Computed values

Compound, Space group, Functional, net spin moment [μB/atom]
Mn3NiP2, Pmc21, r2SCAN, 0.8
ZrV6Sn6, P6/mmm, r2SCAN, 0.1